Simulation summary

crystal, symmetry, system, functional, remark, result
θ-Al2O3, C2/m, Si on Al's site next to Si on Al's site, HSE, -, binding energy Eb for Fermi energy at the valence band edge (> 0 is attractive) -0.41 eV; binding energy Eb for Fermi energy at mid-gap (> 0 is attractive) -0.41 eV; binding energy Eb for Fermi energy at the conduction band edge (> 0 is attractive) 1.26 eV; binding energy Eb for neutral pair from neutral constituents (> 0 is attractive) 1.53 eV
2H-aluminum nitride, -, germanium substitutional on aluminum paired with a calcium substitutional on aluminum (Ge_Al–Ca_Al), PBE0, -, binding energy Eb for Ca_Al⁺ + Ge_Al⁺ ⇌ (Ca_Al–Ge_Al)²⁺ (> 0 is attractive) -0.14 eV; binding energy Eb for Ca_Al⁰ + Ge_Al⁺ ⇌ (Ca_Al–Ge_Al)⁺ (> 0 is attractive) 0.22 eV; binding energy Eb for Ca_Al⁻ + Ge_Al⁺ ⇌ (Ca_Al–Ge_Al)⁰ (> 0 is attractive) 0.59 eV; binding energy Eb for Ca_Al⁻ + Ge_Al⁻ ⇌ (Ca_Al–Ge_Al)²⁻ (> 0 is attractive) -0.15 eV
alpha-quartz silica, -, tin substitutional on silicon paired with a gallium substitutional on silicon (Sn_Si–Ga_Si), HSE, -, binding energy Eb for Ga_Si⁰ + Sn_Si⁰ ⇌ (Ga_Si–Sn_Si)⁰ (> 0 is attractive) 0.16 eV; binding energy Eb for Ga_Si⁻ + Sn_Si⁰ ⇌ (Ga_Si–Sn_Si)⁻ (> 0 is attractive) -0.05 eV
zinc-blende ZnSe, -, zinc vacancy defect paired with a selenium vacancy defect (Vac_Zn–Vac_Se), HSE, -, binding energy Eb for Fermi energy at mid-gap (> 0 is attractive) 2.10 eV; binding energy Eb for Fermi energy at the conduction band edge (> 0 is attractive) 0.88 eV; binding energy Eb for neutral pair from neutral constituents (> 0 is attractive) 3.65 eV
4H-silicon carbide, -, oxygen interstitial paired with a boron substitutional on silicon (O_i–B_Si), HSE, B_Si–O_i can rearrange into a lower defect, binding energy Eb for Fermi energy at mid-gap (> 0 is attractive) 1.15 eV; binding energy Eb for Fermi energy at the conduction band edge (> 0 is attractive) -0.14 eV; binding energy Eb for neutral pair from neutral constituents (> 0 is attractive) 1.87 eV
IGZO, "P2/m, No. 10", "tin substitutional on gallium paired with a magnesium substitutional on zinc (Sn_Ga–Mg_Zn), ordered alloy phase", HSE, -, binding energy Eb for Mg_Zn⁰ + Sn_Ga⁺ ⇌ (Mg_Zn–Sn_Ga)⁺ (> 0 is attractive) -0.01 eV
monoclinic hafnium oxide, -, yttrium substitutional on hafnium paired with a carbon substitutional on oxygen (Y_Hf–C_O), HSE, -, binding energy Eb for C_O⁴⁺ + Y_Hf⁻ ⇌ (C_O–Y_Hf)³⁺ (> 0 is attractive) 1.07 eV; binding energy Eb for C_O³⁺ + Y_Hf⁻ ⇌ (C_O–Y_Hf)²⁺ (> 0 is attractive) 1.08 eV; binding energy Eb for C_O⁺ + Y_Hf⁻ ⇌ (C_O–Y_Hf)⁰ (> 0 is attractive) 0.59 eV; binding energy Eb for C_O⁻ + Y_Hf⁻ ⇌ (C_O–Y_Hf)²⁻ (> 0 is attractive) -0.23 eV; binding energy Eb for C_O²⁻ + Y_Hf⁻ ⇌ (C_O–Y_Hf)³⁻ (> 0 is attractive) -0.92 eV
wurtzite GaN, P63mc, Fe on Ga's site next to Sn on Ga's site, r²SCAN, -, binding energy Eb for Fe_Ga⁰ + Sn_Ga⁺ ⇌ (Fe_Ga–Sn_Ga)⁺ (> 0 is attractive) 0.02 eV; binding energy Eb for Fe_Ga⁻ + Sn_Ga⁺ ⇌ (Fe_Ga–Sn_Ga)⁰ (> 0 is attractive) 0.53 eV